Formula & Symmetry & System & Method & Remark & Result \\
\hline
BaSrZn2F8 & I-4 & electrons & r2SCAN + SOC & - & thermoelectric power at 900 K and a carrier density of 1e+18 cm⁻³ -563 uV/K; thermoelectric power at 900 K and a carrier density of 1e+19 cm⁻³ -366 uV/K; thermoelectric power at 900 K and a carrier density of 1e+20 cm⁻³ -179 uV/K \\
Ag$_2$HgSnSe$_2$S$_2$ & C2, monoclinic & electron carriers & r2SCAN + SOC & The undoped crystal's own electrons and holes change the coefficient by 10 μV/K or more up to 10¹⁸ per cm³ at 600 K and up to 10¹⁹ at 900 K, and the second set's often at heavier doping and lower temperature too. Those values hang on the gap, and on giving electrons and holes the same relaxation time. r2SCAN usually makes a gap too narrow. HSE06 gives these bands a gap of 0.74 eV & thermoelectric power at 900 K and a carrier density of 1e+18 cm⁻³ -99 uV/K; thermoelectric power at 900 K and a carrier density of 1e+19 cm⁻³ -123 uV/K; thermoelectric power at 900 K and a carrier density of 1e+20 cm⁻³ -76 uV/K \\
α'-Sr2SiO4 & Pnma & holes & HSE06 + SOC & - & thermoelectric power at 900 K and a carrier density of 1e+18 cm⁻³ 821 uV/K; thermoelectric power at 900 K and a carrier density of 1e+19 cm⁻³ 623 uV/K; thermoelectric power at 900 K and a carrier density of 1e+20 cm⁻³ 425 uV/K; thermoelectric power at 900 K and a carrier density of 1e+21 cm⁻³ 230 uV/K \\
MgSeO$_3$·2H$_2$O & P2$_1$/c, monoclinic & electron carriers & r2SCAN + SOC & - & thermoelectric power at 900 K and a carrier density of 1e+18 cm⁻³ -739 uV/K; thermoelectric power at 900 K and a carrier density of 1e+19 cm⁻³ -541 uV/K; thermoelectric power at 900 K and a carrier density of 1e+20 cm⁻³ -343 uV/K; thermoelectric power at 900 K and a carrier density of 1e+21 cm⁻³ -151 uV/K \\
BaAgRhF$_6$ & P312, trigonal & electron carriers & HSE06 + SOC & - & thermoelectric power at 900 K and a carrier density of 1e+18 cm⁻³ -831 uV/K; thermoelectric power at 900 K and a carrier density of 1e+19 cm⁻³ -632 uV/K; thermoelectric power at 900 K and a carrier density of 1e+20 cm⁻³ -434 uV/K; thermoelectric power at 900 K and a carrier density of 1e+21 cm⁻³ -234 uV/K \\
Sr4(CN2)N2 & Pnma & electrons & r2SCAN + SOC & - & thermoelectric power at 900 K and a carrier density of 1e+18 cm⁻³ -540 uV/K; thermoelectric power at 900 K and a carrier density of 1e+19 cm⁻³ -344 uV/K; thermoelectric power at 900 K and a carrier density of 1e+20 cm⁻³ -160 uV/K; thermoelectric power at 900 K and a carrier density of 1e+21 cm⁻³ -48 uV/K \\
iridarsenite (IrAs2) & P21/c & electrons & HSE06 + SOC & - & thermoelectric power at 900 K and a carrier density of 1e+18 cm⁻³ -734 uV/K; thermoelectric power at 900 K and a carrier density of 1e+19 cm⁻³ -566 uV/K; thermoelectric power at 900 K and a carrier density of 1e+20 cm⁻³ -371 uV/K; thermoelectric power at 900 K and a carrier density of 1e+21 cm⁻³ -192 uV/K \\
Mg$_2$Si$_2$As$_3$P & C2, monoclinic & hole-type charge carriers & HSE06 + SOC & - & thermoelectric power at 900 K and a carrier density of 1e+18 cm⁻³ 687 uV/K; thermoelectric power at 900 K and a carrier density of 1e+19 cm⁻³ 491 uV/K; thermoelectric power at 900 K and a carrier density of 1e+20 cm⁻³ 306 uV/K; thermoelectric power at 900 K and a carrier density of 1e+21 cm⁻³ 151 uV/K \\
In$_2$Te$_5$ (diindium pentatelluride) & C2/m, monoclinic & electron carriers & r2SCAN + SOC & The undoped crystal's own electrons and holes change the coefficient by 10 μV/K or more up to 10¹⁸ per cm³ at 900 K, and the second set's often at heavier doping and lower temperature too. Those values hang on the gap, and on giving electrons and holes the same relaxation time. r2SCAN usually makes a gap too narrow. HSE06 gives these bands a gap of 1.07 eV & thermoelectric power at 900 K and a carrier density of 1e+18 cm⁻³ -398 uV/K; thermoelectric power at 900 K and a carrier density of 1e+19 cm⁻³ -388 uV/K; thermoelectric power at 900 K and a carrier density of 1e+20 cm⁻³ -212 uV/K; thermoelectric power at 900 K and a carrier density of 1e+21 cm⁻³ -82 uV/K \\
Cs2CdFe(CN)6 & Fm-3m & holes & r2SCAN + SOC & The holes are so heavy that they may hop rather than move in bands, which the calculation assumes & thermoelectric power at 900 K and a carrier density of 1e+18 cm⁻³ 818 uV/K; thermoelectric power at 900 K and a carrier density of 1e+19 cm⁻³ 620 uV/K; thermoelectric power at 900 K and a carrier density of 1e+20 cm⁻³ 421 uV/K; thermoelectric power at 900 K and a carrier density of 1e+21 cm⁻³ 220 uV/K \\
Lu$_4$Hf$_3$O$_{12}$ & P$\bar{1}$, triclinic & electron carriers & HSE06 + SOC & - & thermoelectric power at 900 K and a carrier density of 1e+18 cm⁻³ -694 uV/K; thermoelectric power at 900 K and a carrier density of 1e+19 cm⁻³ -496 uV/K; thermoelectric power at 900 K and a carrier density of 1e+20 cm⁻³ -302 uV/K; thermoelectric power at 900 K and a carrier density of 1e+21 cm⁻³ -125 uV/K \\
ZnS (zinc monosulfide) & P6$_3$mc, hexagonal & electron carriers & r2SCAN + SOC & - & thermoelectric power at 900 K and a carrier density of 1e+18 cm⁻³ -428 uV/K; thermoelectric power at 900 K and a carrier density of 1e+20 cm⁻³ -87 uV/K \\
CdCON$_2$H$_4$Cl$_2$ & P$\bar{1}$, triclinic & electron carriers & r2SCAN + SOC & - & thermoelectric power at 900 K and a carrier density of 1e+18 cm⁻³ -574 uV/K; thermoelectric power at 900 K and a carrier density of 1e+19 cm⁻³ -377 uV/K; thermoelectric power at 900 K and a carrier density of 1e+20 cm⁻³ -189 uV/K; thermoelectric power at 900 K and a carrier density of 1e+21 cm⁻³ -45 uV/K \\
Cd$_4$Al$_6$MoO$_{16}$ & I$\bar{4}$3m, cubic & hole-type charge carriers & r2SCAN + SOC & The holes are so heavy that they may hop rather than move in bands, which the calculation assumes & thermoelectric power at 900 K and a carrier density of 1e+18 cm⁻³ 870 uV/K; thermoelectric power at 900 K and a carrier density of 1e+19 cm⁻³ 672 uV/K; thermoelectric power at 900 K and a carrier density of 1e+20 cm⁻³ 473 uV/K; thermoelectric power at 900 K and a carrier density of 1e+21 cm⁻³ 275 uV/K \\
As$_4$Se$_3$ (tetraarsenic triselenide) & R$\bar{3}$m, rhombohedral & hole-type charge carriers & r2SCAN + SOC & The undoped crystal's own electrons and holes change the coefficient by 10 μV/K or more up to 10¹⁹ per cm³ at 300 K, up to 10²⁰ at 600 K and up to 10²⁰ at 900 K, and the second set's often at heavier doping and lower temperature too. Those values, of which some even have their sign reversed, hang on the gap, and on giving electrons and holes the same relaxation time. r2SCAN usually makes a gap too narrow. HSE06 gives these bands a gap of 0.14 eV & thermoelectric power at 900 K and a carrier density of 1e+18 cm⁻³ -46 uV/K; thermoelectric power at 900 K and a carrier density of 1e+19 cm⁻³ -35 uV/K; thermoelectric power at 900 K and a carrier density of 1e+20 cm⁻³ 48 uV/K; thermoelectric power at 900 K and a carrier density of 1e+21 cm⁻³ 38 uV/K \\
LaY$_3$O$_6$ & C2, monoclinic & electron carriers & r2SCAN + SOC & - & thermoelectric power at 900 K and a carrier density of 1e+18 cm⁻³ -575 uV/K; thermoelectric power at 900 K and a carrier density of 1e+19 cm⁻³ -378 uV/K; thermoelectric power at 900 K and a carrier density of 1e+20 cm⁻³ -189 uV/K; thermoelectric power at 900 K and a carrier density of 1e+21 cm⁻³ -29 uV/K \\
BaCu$_2$P$_4$ & Fddd, orthorhombic & electron carriers & r2SCAN + SOC & The undoped crystal's own electrons and holes change the coefficient by 10 μV/K or more up to 10²¹ per cm³ at 300 K, up to 10²¹ at 600 K and up to 10²¹ at 900 K, and the second set's often at heavier doping and lower temperature too. Those values, of which some even have their sign reversed, hang on the overlap, and on giving electrons and holes the same relaxation time. r2SCAN can close a real gap. HSE06 gives these bands no gap & thermoelectric power at 900 K and a carrier density of 1e+18 cm⁻³ 1 uV/K; thermoelectric power at 900 K and a carrier density of 1e+19 cm⁻³ 1 uV/K; thermoelectric power at 900 K and a carrier density of 1e+20 cm⁻³ -3 uV/K; thermoelectric power at 900 K and a carrier density of 1e+21 cm⁻³ -29 uV/K \\
C$_2$H$_8$Li$_2$N$_{10}$O$_3$ & P$\bar{1}$, triclinic & electron carriers & r2SCAN + SOC & The electrons are so heavy that they may hop rather than move in bands, which the calculation assumes & thermoelectric power at 900 K and a carrier density of 1e+18 cm⁻³ -742 uV/K; thermoelectric power at 900 K and a carrier density of 1e+19 cm⁻³ -544 uV/K; thermoelectric power at 900 K and a carrier density of 1e+20 cm⁻³ -345 uV/K; thermoelectric power at 900 K and a carrier density of 1e+21 cm⁻³ -141 uV/K \\
Cu$_2$MoO$_4$ & Fddd, orthorhombic & electron carriers & r2SCAN + SOC & - & thermoelectric power at 900 K and a carrier density of 1e+18 cm⁻³ -818 uV/K; thermoelectric power at 900 K and a carrier density of 1e+19 cm⁻³ -624 uV/K; thermoelectric power at 900 K and a carrier density of 1e+20 cm⁻³ -426 uV/K; thermoelectric power at 900 K and a carrier density of 1e+21 cm⁻³ -230 uV/K \\
rhombohedral RbLaS2 & R-3m & free holes & r2SCAN + SOC & - & thermoelectric power at 900 K and a carrier density of 1e+18 cm⁻³ 859 uV/K; thermoelectric power at 900 K and a carrier density of 1e+19 cm⁻³ 660 uV/K; thermoelectric power at 900 K and a carrier density of 1e+20 cm⁻³ 463 uV/K; thermoelectric power at 900 K and a carrier density of 1e+21 cm⁻³ 270 uV/K \\
Cu2ZnSnTe2Se2 & C2 & holes & HSE06 + SOC & - & thermoelectric power at 900 K and a carrier density of 1e+18 cm⁻³ -45 uV/K; thermoelectric power at 900 K and a carrier density of 1e+19 cm⁻³ 366 uV/K; thermoelectric power at 900 K and a carrier density of 1e+20 cm⁻³ 243 uV/K; thermoelectric power at 900 K and a carrier density of 1e+21 cm⁻³ 110 uV/K \\
CrO$_3$ (chromic anhydride) & Ama2, orthorhombic & electron carriers & HSE06 + SOC & The electrons are so heavy that they may hop rather than move in bands, which the calculation assumes & thermoelectric power at 900 K and a carrier density of 1e+18 cm⁻³ -865 uV/K; thermoelectric power at 900 K and a carrier density of 1e+19 cm⁻³ -666 uV/K; thermoelectric power at 900 K and a carrier density of 1e+20 cm⁻³ -468 uV/K; thermoelectric power at 900 K and a carrier density of 1e+21 cm⁻³ -268 uV/K \\
double perovskite strontium aluminum niobate & - & electron carriers & HSE06 + SOC & - & thermoelectric power at 900 K and a carrier density of 1e+18 cm⁻³ -786 uV/K; thermoelectric power at 900 K and a carrier density of 1e+19 cm⁻³ -588 uV/K; thermoelectric power at 900 K and a carrier density of 1e+20 cm⁻³ -391 uV/K; thermoelectric power at 900 K and a carrier density of 1e+21 cm⁻³ -203 uV/K \\
La2Cu2O2TeSe & P4mm & electrons & r2SCAN + SOC & - & thermoelectric power at 900 K and a carrier density of 1e+18 cm⁻³ -629 uV/K; thermoelectric power at 900 K and a carrier density of 1e+19 cm⁻³ -432 uV/K; thermoelectric power at 900 K and a carrier density of 1e+20 cm⁻³ -247 uV/K; thermoelectric power at 900 K and a carrier density of 1e+21 cm⁻³ -130 uV/K \\